r2SCAN+rVV10 predicts that Ti3Cu2Al4 (C2/m) has a density of states within about 0.2 eV of the Fermi energy of 0.547 states/eV per atom.
r2SCAN meta-GGA predicts that a (110)-oriented surface of Li2CaGe (Fm-3m) (6.9 Å film) has a density of states within about 0.2 eV of the Fermi energy of 0.155 states/eV per atom.
DFT (PBEsol) predicts that the (100) surface of LaY2Sc2 (P4/mbm) (9.1 Å film) has a density of states within about 0.2 eV of the Fermi energy of 1.877 states/eV per atom.
HSE06 hybrid DFT gives a (110)-oriented surface of TaPt2 (I4/mmm) (4.8 Å film) a density of states within about 0.2 eV of the Fermi energy of 0.560 states/eV per atom.
DFT (PBEsol) gives Au3InSb2 (I4/mmm) a density of states within about 0.2 eV of the Fermi energy of 0.426 states/eV per atom.
DFT (PBEsol) predicts that TiIr2 (Cmmm) has a density of states within about 0.2 eV of the Fermi energy of 0.588 states/eV per atom.
HSE06 hybrid DFT gives a slab cut parallel to the (010) plane of Ti2GaGe3 (about 11 Å thick (on the ordered crystal's own axes), with Nb for the outermost Ti) a density of states within about 0.2 eV of the Fermi energy of 0.409 states/eV per atom.
DFT (PBEsol) gives a (001)-oriented surface of Ag2In (Cmcm) (7.2 Å film) (remark: doubtful) a density of states within about 0.2 eV of the Fermi energy of 0.482 states/eV per atom.
DFT (PBEsol) predicts that a (110)-oriented surface of PrGeSi (Imma) (4.3 Å film) (remark: doubtful) has a density of states within about 0.2 eV of the Fermi energy of 2.430 states/eV per atom, a spin polarization near E_F of 25.65 % and a maximum site-projected spin moment of 2.203 Bohr magnetons.
DFT (PBEsol) gives a (10-10)-oriented surface of Sc6PtSe2 (P-62m) (6.5 Å film) a density of states within about 0.2 eV of the Fermi energy of 1.488 states/eV per atom.
r2SCAN meta-GGA predicts that a (001)-oriented surface of Ti2NbPd8 (C2/m) (18.0 Å film) has a density of states within about 0.2 eV of the Fermi energy of 0.550 states/eV per atom.
DFT-LDA gives the (001) surface of NpAs (Fm-3m) (5.7 Å film) a density of states within about 0.2 eV of the Fermi energy of 4.210 states/eV per atom, a spin polarization near E_F of 93.48 % and a maximum site-projected spin moment of 3.724 Bohr magnetons.
HSE06 hybrid DFT gives the (101) surface of Pt2Ni3 (I4/mmm) (10.6 Å film) a density of states within about 0.2 eV of the Fermi energy of 0.323 states/eV per atom, a spin polarization near E_F of -7.77 % and a maximum site-projected spin moment of 1.259 Bohr magnetons.
HSE06 hybrid DFT predicts that the (110) surface of TiVRuSn (F-43m) (8.9 Å film) has a density of states within about 0.2 eV of the Fermi energy of 0.146 states/eV per atom, a spin polarization near E_F of 97.71 % and a maximum site-projected spin moment of 2.705 Bohr magnetons.
rev-vdW-DF2 gives Sn2Se3Te (Pm) a density of states within about 0.2 eV of the Fermi energy of 0.127 states/eV per atom.
MS-PBEl predicts that RuCoCu2Al5 (Imm2) has a density of states within about 0.2 eV of the Fermi energy of 0.461 states/eV per atom, a spin polarization near E_F of 17.08 % and a maximum site-projected spin moment of 1.624 Bohr magnetons.